Q: What does PBEsol ΔSCF on r2SCAN+rVV10 geometries give for a Mo atom (bonded to 2 O and 2 Cl, and to O of the surface) of intact adsorbed MoO2Cl2 on Ir(111) with a quarter monolayer of O adsorbed at fcc hollows in a (2×2) pattern (surface coverage 0.98 nm⁻²) (remark: its lab check passed, but had no case like this; its calibration, in a metal, may not carry over; a bond of the surface opens; less sure for a transition metal in a compound)?
A: The Mo 3d5/2 binding energy (referenced to the Fermi level, calibrated to one measured line) is 229.94 eV.

Task: estimate the transition-state theory on HSE06-D3(BJ)//r2SCAN+rVV10 result for the reaction [C6H5S]* + HfCl4 → Cl* + [C6H5S]HfCl3 at a full inhibitor layer of benzenethiol (bound by PhSH + NH2* → C6H5S* + NH3; 3.4 per nm²) on a-Si3N4 with 4.3 NH2/nm² and 4.3 NH/nm² (in-plane cell area 1.16 nm², pressure of the gas 10 Pa) (remark: not checked against measurements; its edge-sharing tetrahedra may be unusually reactive; one patch of a glass that a learned potential made; the slab has a lower form; with estimated vibrations).
Answer: log10(net TOF / s⁻¹) at 150 °C, without competing reactions -21.1, log10(net TOF / s⁻¹) at 250 °C, without competing reactions -17.5 and log10(net TOF / s⁻¹) at 350 °C, without competing reactions -14.9

Q: What does DFT (PBEsol) give for a perfect crystal of fcc Cu (strained in tension perpendicular to (111) at 0 K, lateral lattice vectors frozen, shear not allowed, minimal cell and hence no slip, tensile stress > 0)?
A: The normal stress under 18% tensile strain is 25.1 GPa, the normal stress under 21% tensile strain is 25.9 GPa, the normal stress under 24% tensile strain is 25.9 GPa, the normal stress under 24.75% tensile strain is 25.8 GPa, the normal stress under 25.5% tensile strain is 25.7 GPa and the normal stress under 27% tensile strain is 25.3 GPa.

Task: estimate the ωB97X-D3(BJ) result for the gas-phase reaction Si(CH3)3(OCH3) + SiH3OH → Si(CH3)3(OSiH3) + CH3OH (second reactant: a molecular model of a lone silanol, in its smallest model; surface modeled: silica).
Answer: distance between the newly bonded Si and O atoms in the first product 1.66 Å, Si-O Mayer BO (bond formed, product 1) 1.06, Hirshfeld (stockholder) charge on the silicon atom at the site of reaction in the first product 0.46 e, H-O distance (new bond, second product) 0.96 Å and MBO(H–O) for the new bond in the second product 0.98

Task: estimate the r2SCAN+rVV10 result for tricarbonyl(trimethylenemethane)ruthenium adsorbed on a full inhibitor layer of trimethoxy(propyl)silane (bound by Si(nPr)(OMe)3 + H* → SiC5H13O2* + CH4O; 2.5 per nm²), less one molecule per cell, on a-HfO2 with an OH site density of 6.7 sites/nm² (supercell area of 1.19 nm²) (remark: not checked against measurements; one patch of a glass that a learned potential made).
Answer: non-dissociative adsorption energy (negative if bound) -0.70 eV

Q: What does DLPNO-CCSD(T)/CBS//B3LYP-D4 plus ωB97M-V/SMD solvation give for the Si-Si cleavage reaction between F⁻(aq) and the Si(SiH3)2(OH)-SiH3 cluster model of silicon (1 further explicit water, etchant at 1 mol/L, associative path) (remark: this method missed its lab check; in ωB97M-V/SMD it lies below a neighboring minimum, so is no barrier from that side; with so few waters the separated reactants lie too high, so the etchant seems too reactive)?
A: The ΔG‡ for H transfer via TS3 measured from the separated reactants at 25 °C is 13.8 kJ/mol.

Q: What does DFT (LDA) give for a rutile TiO2 supercell (8 formula units) containing 1 oxygen vacancy and 2 Y substituting for Ti (lowest-energy configuration found, (110) film under +2% biaxial strain, space group Imm2, ideal rutile axes with a ≤ b, single domain, 0 K, constant strain) (remark: the same calculation in r2SCAN+rVV10 missed its lab check; for one orientation of the dopants; undoped rutile TiO2 comes out much too soft)?
A: The secant permittivity along the film normal between ±1 MV/cm is 14.5, the field-induced polarization perpendicular to the film at 1 MV/cm, for the stiffer field polarity is 1.19 μC/cm2 and the out-of-plane energy storage density at 1 MV/cm (stiffer polarity) is 0.59 J/cm³.

Q: What does DFT (PBEsol) give for P randomly substituted for Si in WSi2 in I4/mmm (concentration 18% on the silicon sublattice, 12.2 per 100 sites overall)?
A: The density of states at the Fermi level is 0.23 states/(eV atom).

Task: estimate the r2SCAN+rVV10 result for a shorted capacitor of wurtzite AlN (0001) between Cr(110) electrodes (8 cation planes thick, bcc Cr strained to fit the film, abrupt single-domain model) (remark: not checked against measurements).
Answer: minimum principal strain of the electrode matched to the film (tensile positive) -3.5 % and higher principal epitaxial strain of the electrode on the film (tensile positive) 2.3 %

Task: estimate the ωB97M-V//ωB97X-D3(BJ) result for the gas-phase dissociation CoCl2(NMe3)⁻ → CoCl(NMe3)⁻ + Cl (remark: not checked against measurements).
Answer: energy of dissociation at 0 K 5.52 eV

Task: estimate the r2SCAN with a full core hole result for an O atom (of a hydroxyl; neighbours In at 2.21 Å (which has 6 O), In at 2.25 Å (6 O), In at 2.41 Å (7 O); H at 0.973 Å; 0.97 Å from the defect) at interstitial H (charge +1; as a hydroxyl; nearest metals In at 2.7 Å, In at 2.8 Å, In at 2.8 Å, Ga at 3.0 Å and In at 3.2 Å) in non-crystalline In-Ga oxide of metal composition In:Ga = 3:1 (broadening of 1 eV, energy axis shifted so the ZnO peak matches experiment) (remark: such values missed their lab check; a learned potential made the glass; includes a lasting rearrangement of the glass).
Answer: onset energy of the oxygen K-edge NEXAFS spectrum at the 0.25 Mb level 533.53 eV, center of mass of the O K-edge XAS spectrum between 528 and 548 eV 539.02 eV, E_peak (O K-edge XAS, peak 1 of 2) 535.7 eV and O K-edge XAS peak position (peak 2 of 2) 540.0 eV

Q: What does r2SCAN+rVV10 give for Ta_2 cluster on TiN(111) with O at 100% of the next-layer N sites (remark: an idealized termination; this method missed its lab check; reactions weren't searched for, so a lower one may exist)?
A: The energy of a surface-bond-breaking form relative to the ground-state intact form is -3.55 eV.

Q: What does r2SCAN+rVV10//rev-vdW-DF2 give for the reaction Si(CH3)2(OH)* → Si(CH3)2* + OH* on W(110) (remark: not checked against measurements)?
A: The ΔE of reaction with adsorbates at infinite separation is -0.20 eV.

Task: estimate the HSE06 + transition-state theory with r2SCAN prefactors result for interstitial H in amorphous In-Ga-Zn oxide (In:Ga:Zn = 3:1:2) (mean over samples) (remark: a learned potential made the glass; the activation energy is too high, to judge by measurements).
Answer: log10 D (cm²/s) at 100 °C, EF at the CBM, with trapping in charge state -1 -18.0, log10 D (cm²/s) at 200 °C, EF at the CBM, with trapping in charge state -1 -14.5, log10 D (cm²/s) at 300 °C, EF at the CBM, with trapping in charge state -1 -12.2 and log10 D (cm²/s) at 400 °C, EF at the CBM, with trapping in charge state -1 -10.6

Q: What does RPBE + harmonic transition-state theory on rescaled r2SCAN geometries and vibrations give for diffusion of interstitial B in Ti2AlC in P6_3/mmc (along [001], the slowest diffusion direction) (remark: not checked against measurements)?
A: The common logarithm of the diffusion constant in m² s⁻¹ at 100 °C is -42.3, the common logarithm of the diffusion constant in m² s⁻¹ at 400 °C is -26.2, the common logarithm of the diffusion constant in m² s⁻¹ at 800 °C is -18.7, the activation energy for diffusion from the Arrhenius slope at 400 °C is 2.67 eV and the log10 D0 (D0 in m²/s, T = 400 °C) is -6.1.

Q: What does ωB97M-V/SMD//B3LYP-D4 with no outer waters and a literature proton hydration energy give for the aqueous equilibrium [Al(OH)2(H2O)3]⁺ ⇌ [Al(OH)3(H2O)2] + H⁺ (remark: this method missed its lab check; the method's mean absolute error on like measurements is 4.1 log units)?
A: The pK_a at 25 °C is 0.5 and the standard Gibbs free energy of reaction at 25 °C is 2.9 kJ/mol.